Calculated properties

V_Si in the near-interface region of an amorphous SiO2/amorphous InGaZnO4 heterostructure, within non-crystalline SiO2, 1.8 Å from interface no. 1 by HISS (remark: one site in one model; includes a wider rearrangement of the stack; an unsure charge correction; the same calculation in HSE06 missed its lab check) => Fermi level above the amorphous InGaZnO4 VBM at which charge states 0 and -2 have equal formation energy 2.28 eV, Fermi level above the amorphous InGaZnO4 VBM at which charge states -2 and -4 have equal formation energy 2.91 eV
reaction Ru(cymene)(chd)* + O* → Ru(cymene)* + cyclo[CH(O)CH2CH2CHCHCH]* on Ru(10-11), chd: 1,3-cyclohexadiene, cymene: p-cymene by RPBE//rev-vdW-DF2 (remark: this method puts whole depositions too far uphill) => ΔE_r (each adsorbed species calculated separately) -2.26 eV
vacuum-separated Hf0.5Zr0.5O2 (112) slab containing 8 cation planes and constructed from the tetragonal structure (space group P42/nmc), indices defined for lattice constants 3.6, 3.6, 5.2 Å, hafnium and zirconium occupying alternate planes, double-sided adsorption with 3 HCl per side in a 37 Å² cell by r2SCAN+rVV10 (remark: not checked against measurements; it may have no barrier to the lower form; only metastable) => mid-film cation–anion polar displacement (in-plane magnitude) 0.080 Å, size of the out-of-plane polar shift between the cation and anion sublattices in the middle of the film 0.012 Å
perovskite-type KNbO3, (110) film coherently strained by +2% in plane, Cm space group by DFT-LDA (remark: not checked against measurements; functionals give different space groups; one mode may be slightly unstable) => elastic strain energy relative to the stress-free state 41.2 meV per formula unit, ⟨σ_∥⟩ (tension positive) 5.2 GPa
(101)-oriented alpha-cristobalite SiO2 with 4.9 Q3 Si-OH surface sites per nm², band of the symmetric C-H stretch of CH3 bonded to N (4 modes per cell) at the reacting site after the step O-SiMe3* + SiH(NMe2)3 → O-SiH(NMe2)2* + SiMe3(NMe2) (earlier: SiMe3(NMe2) binds at O-H and loses NMe2 as HNMe2), slab model with a cell area of 1.6 nm² by r2SCAN+rVV10 (remark: not checked against measurements; the product may have lower forms) => IR intensity per cell with the field normal to the surface 55 km/mol
amorphous gallium zinc oxide with an atomic Ga:Zn ratio of 5:1, O atom (bonded to 3 Ga; 3.09 Å from the defect) at interstitial H (charge -1; as a hydroxyl; nearest metals Ga at 2.4 Å, Ga at 2.5 Å, Ga at 2.8 Å, Ga at 3.0 Å and Ga at 3.2 Å) by r2SCAN meta-GGA (remark: not checked against measurements; a learned potential made the glass; metals trap two of the electrons; includes a lasting rearrangement of the glass; without the cell's charged background, about 0.2 eV higher per unit of positive charge; with the core hole its sign may differ) => O 1s XPS binding energy shift (initial-state approximation) referenced to the mean of all O sites in the defect-free film -0.12 eV, ΔE_B(O 1s, initial state) with respect to the same site in the defect-free cell 0.17 eV
Sb-site-doped AlSb (F-43m) with 5.4×10²⁰ O atoms per cm³ (3.12% of that sublattice), neutral dopants repeated periodically, r2SCAN-rVV10 lattice constants of the undoped host, site symmetry 3m, SOC neglected by TASK on r2SCAN geometries (remark: not checked against measurements) => calculated ⟨E_IB⟩ − E_V of the lowest majority-spin gap impurity band 0.44 eV, calculated lower band edge of the lowest impurity band in the majority-spin channel inside the gap, above the valence-band top 0.30 eV, calculated top of the lowest impurity band in the majority-spin channel in the band gap, measured from the valence band maximum 0.48 eV, occupation of the lowest majority-spin impurity-derived band between the VBM and CBM 100 %, O weight of the lowest majority-spin impurity band in the band gap 6 %, O-neighbor share of the lowest majority-spin in-gap impurity band 27 %
ZnO (zinc oxide), Ba incorporated on the Zn sublattice (BaZn), neutral, defect concentration 1 × 10²⁰ cm⁻³ by PBEsol (partly with r2SCAN force constants) + T-matrix and Boltzmann transport (remark: the same calculation in r2SCAN missed its lab check) => average rate of phonon scattering by defects at 1.5 THz 220 ns⁻¹, average rate of phonon scattering by defects at 2 THz 74 ns⁻¹, average rate of phonon scattering by defects at 3 THz 60 ns⁻¹, average rate of phonon scattering by defects at 4 THz 42 ns⁻¹
a free-standing (110) film of 6 cation layers cut from rutile (P42/mnm) TiO2, 2×1 cell, bare, doped with 1 Mg for Ti and 1 O vacancy per 38 Å² cell, dopants in the middle layers by one-shot HSE06 on r2SCAN+rVV10 orbitals and geometries (remark: not checked against measurements) => solution energy (taking up rock-salt MgO and giving off rutile TiO2) 1.384 eV per Mg
the reaction HI* → H* + I* on Rh(111) precovered with 1.9 (MeCp) per nm², 1.57 nm² cell by rev-vdW-DF2 (remark: not checked against measurements; a bond is so stretched that an adsorbate may be little more than its pieces; includes a transfer of charge that depends on the cell, and is probably overstated) => ΔE_r (each adsorbed species calculated separately) -1.97 eV
tetragonal IrO2 (iridium oxide) (P4_2/mnm), solute V atoms, element-rich limits at μ_i = μ_i(pure element) or where a vacancy formation energy reaches zero, other compounds neglected by RPBE on r2SCAN geometries (remark: the same calculation in r2SCAN missed its lab check) => activation energy for Ir-vacancy-mediated diffusion at equilibrium under Ir-rich conditions, referenced to the most stable site 5.69 eV, equilibrium activation energy Q for diffusion via Ir vacancies in the O-rich limit, measured from its lowest-energy site 3.86 eV
*MoOCl3 → *MoCl3 + *O on Mo(110) predosed with hydrogen to 10.7 atoms nm⁻², periodic surface cell of 1.12 square nanometres by RPBE//rev-vdW-DF2 => transition-state energy relative to the gas-phase reactant -1.80 eV, change in transition-state energy from the clean surface, with both energies relative to the gas 0.92 eV